First-principles data

Task: estimate the AM05 result for tetragonal Fe2Co2PtNi (P4/mmm).
Answer: magnetic moment per atom 1.70 Bohr magnetons per atom